Calculated properties

Compound & Space group & Functional & Result \\
\hline
AlAuV & P63/mmc & r2SCAN & bulk elastic modulus 135 GPa \\
CuS3TiTl & Pnma & r2SCAN & density 5.36 g/cm³; energy above the convex hull of competing phases 0 meV atom⁻¹; cohesive energy of the solid 4.25 eV/atom \\